Calculated properties

hydroxylated m-HfO2(001) slab with 7.6 bridge-bonded OH per nm² of surface, surface Hf atom (bonded to 6 O, and to F of the adsorbate; 1.0 Å below the adsorbate-free surface's top heavy atom; Hf-O 2.00 to 2.36 Å, Hf-adsorbate F 1.97 Å) beside reacted NF3 (split into NO (with O from the slab, on O) and 3 × F (on Hf)), θ = 0.95 nm⁻²
functional: PBEsol ΔSCF on r2SCAN+rVV10 geometries
remark: its lab check passed, but had no case like this; other products may be lower; less sure for a transition metal in a compound
hafnium 4f7/2 core-electron binding energy shift (ΔCEBE) from the same level in the substrate: -0.11 eV